When the reaction ZnEt2 → ZnEt* + Et* (ZnEt2 = diethylzinc) on amorphous HfO2 with 6.7 OH per nm² (1.19 nm² cell) is calculated with optB88-vdW//r2SCAN+rVV10 (remark: r2SCAN+rVV10 missed its lab check on barriers; one patch of a glass that a learned potential made), the activation barrier relative to the adsorbed state is 0.73 eV and the transition-state energy relative to the separated reactants is -0.28 eV.